First-principles data

Formula  Space group  System  Method  Remark  Result
LuPtIn  P-62m  r2SCAN structure  HSE  -  mean Fermi velocity 6.07 ×10⁵ m/s
neutral complex [Cu(C4H4O4)(H2O)5] in water  -  octahedral, doublet, ligand bound by 1 carboxyl O; ligand, in any protonation state: succinate  B3LYP-D4/C-PCM with 12 explicit outer waters  -  mean bond length from Cu to the ligand's carboxyl O 2.014 Å; mean bond length from Cu to water 2.173 Å; number of hydrogen bonds donated to the outer waters 7; number of hydrogen bonds accepted from the outer waters 6
sphalerite-type GaN with 12.5% Mg occupancy of the cation sites and a compensating vacancy fraction of 4.17% on the N sites  -  zero pressure, one Ga42Mg6N46 SQS  r²SCAN+rVV10  -  volume per cation site 23.29 Å³
LiNi2Si  Fm-3m  single-crystalline, (001) top surface, in-plane current with I ⟂ [110], specularity parameter p = 0 at all surfaces  r²SCAN + a Boltzmann size-effect model  not checked against measurements; its bulk resistivity comes from a calculation that missed its lab check  thin-film resistivity at 295 K (5 nm thick) 13.9 μΩ cm; thin-film resistivity at 295 K (10 nm thick) 10.5 μΩ cm; thin-film resistivity at 295 K (20 nm thick) 8.52 μΩ cm
an 8-layer stack of WSe2 in AbA BcB CaC AbA BcB CaC AbA BcB stacking  -  sites lettered from the bottom, anions in capitals  rev-vdW-DF2  not checked against measurements  mean electrostatic potential at layer 2's atoms minus layer 1's (from the bottom) -42.9 mV; mean electrostatic potential at layer 3's atoms minus layer 2's (from the bottom) -53.4 mV; mean electrostatic potential at layer 4's atoms minus layer 3's (from the bottom) -53.4 mV; mean electrostatic potential at layer 5's atoms minus layer 4's (from the bottom) -53.2 mV; mean electrostatic potential at layer 6's atoms minus layer 5's (from the bottom) -53.3 mV; mean electrostatic potential at layer 7's atoms minus layer 6's (from the bottom) -53.6 mV
amorphous InGaZnO4 generated with a cooling rate of 3 K/ps  -  In atom (neighbours O at 2.00, 2.05 and 2.27 Å; H at 1.81 Å; nearest metal Zn at 3.25 Å; 1.81 Å from the defect) at an O vacancy holding two H (charge 0; as two H on metals; the missing O was bonded to 2 In and 1 Zn; nearest metals In at 2.0 Å, In at 2.1 Å, Zn at 2.2 Å, Ga at 2.9 Å and Zn at 3.3 Å)  LAK on r²SCAN geometries  such values missed their lab check, which had only other elements; a learned potential made the glass; the sign means little, as η is near 1  quadrupole coupling C_Q of ¹¹⁵In -350 MHz; field-gradient asymmetry η 0.93
elemental silicon  -  Zn–Na defect pair (Zn_{Si}–Na_{i}), most stable configuration of each charge state  HSE  -  transition level above the valence band top at a hydrostatic volume change of -1.5% (0/-1) 0.292 eV; transition level above the valence band top at a hydrostatic volume change of +1.5% (0/-1) 0.315 eV; transition level above the valence band top at -2% biaxial strain in the (001) plane in the most favourable orientation (0/-1) 0.249 eV; transition level above the valence band top at +2% biaxial strain in the (001) plane in the most favourable orientation (0/-1) 0.197 eV; transition level above the valence band top at -1% strain under uniaxial stress along [110] in the most favourable orientation (0/-1) 0.261 eV; transition level above the valence band top at +1% strain under uniaxial stress along [110] in the most favourable orientation (0/-1) 0.288 eV
zinc-blende InP  F-43m  Ti on In's site, charge +1  HSE  -  on-site force constant of Ti (in any direction) 12.4 eV/Å²
HfCo3B2  P6/mmm  r2SCAN structure  HSE  the lattice has imaginary phonons at 295 K in one or more functionals  product ρλ of resistivity and mean free path (constant mean free path, along a) 27.2 ×10⁻¹⁶ Ω m²; product ρλ of resistivity and mean free path (constant mean free path, along c) 6.11 ×10⁻¹⁶ Ω m²; product ρλ of resistivity and mean free path (constant mean free path, from the conductivity's mean over directions) 12.6 ×10⁻¹⁶ Ω m²
quartz (silicon dioxide)  P3221  N atom occupying an O lattice site, charge -1, C1 symmetry, local vibrational mode: the only one, an asymmetric Si-N-Si stretch  r²SCAN  its lab check passed, but had no case like this  harmonic wavenumber 1318 cm-1; harmonic wavenumber (¹⁵N in place of ¹⁴N at the defect's N) 1286 cm-1
amorphous In-Ga-Zn oxide (In:Ga:Zn = 4:1:1)  -  O atom (of those within 4 Å) whose 1s level changes most at interstitial H (charge -1)  r²SCAN ΔSCF  not checked against measurements; a learned potential made the glass; some sites aren't minima in HSE06; some sites include a lasting rearrangement of the glass; most sites probably have a lower form  scatter (1σ) of the core-level O 1s binding-energy shift (over 16 sites) 0.39 eV
amorphous In-Ga-Zn oxide (In:Ga:Zn = 4:2:3)  -  In atom (bonded to 5 O; 2.97 Å from the defect) at an O vacancy (charge 0; the missing O was bonded to 1 In, 1 Ga and 1 Zn; nearest metals Ga at 1.6 Å, Zn at 1.7 Å, In at 2.3 Å, In at 3.0 Å and Zn at 3.1 Å)  LAK on r²SCAN geometries  such values missed their lab check, which had only other elements; a learned potential made the glass; the sign means little, as η is near 1  quadrupole coupling C_Q of ¹¹⁵In -293 MHz